zinc silicon nitride (space group R3m); BLYP+D3(BJ); direction-averaged hole mass m_h (harmonic mean) 0.658 m_0
Cd2Pb4Se5Te (space group P-3m1); LDA (remark: doubtful: the gap is so narrow that the bands may be inverted); direction-averaged hole mass m_h (harmonic mean) 0.194 m_0
AgBSe2 (space group I-42d); TASK (remark: doubtful); direction-averaged hole mass m_h (harmonic mean) 0.453 m_0
ZnAl2SnN4 (zinc aluminum tin nitride) (space group Pm); MS1; direction-averaged hole mass m_h (harmonic mean) 0.528 m_0
In3Tl2Cl2Br3 (space group Cm); r2SCAN (remark: doubtful); direction-averaged hole mass m_h (harmonic mean) 0.401 m_0
RbY2CsS4 (rubidium yttrium cesium sulfide) (space group P-6m2); BEEF-vdW; direction-averaged hole mass m_h (harmonic mean) 0.842 m_0; G_H 25.12 GPa; polycrystalline Young's modulus (Hill) 62.53 GPa; C11 78.29 GPa; C12 25.13 GPa
Ba2MgS2I2 (space group I4/mmm); GLLB-SC; direction-averaged hole mass m_h (harmonic mean) 0.950 m_0
Ag2Ca2SeTeF2 (space group P4mm); r2SCAN; direction-averaged hole mass m_h (harmonic mean) 0.703 m_0
LaScV2O8 (space group I-4m2); PBEsol (remark: doubtful); direction-averaged hole mass m_h (harmonic mean) 1.415 m_0
BaCaOsO6 (space group P3); r²SCAN+D3(BJ)-ATM (remark: doubtful); direction-averaged hole mass m_h (harmonic mean) 2.434 m_0
BeZnTe2 (space group Pmn21); PBEsol; direction-averaged hole mass m_h (harmonic mean) 0.283 m_0; G_H 30.89 GPa; polycrystalline Young's modulus (Hill) 78.02 GPa; energy difference ΔE with respect to the P-4m2 phase -4.64 meV/atom; Poisson's ratio ν_H in the Hill approximation 0.263
Bi3SbSe2Te4 (space group Pm); HSE06+D3(BJ); direction-averaged hole mass m_h (harmonic mean) 0.072 m_0; enthalpy of mixing ΔH_mix from the R-3m end members Sb2SeTe2 and Bi2SeTe2 1.563 meV/atom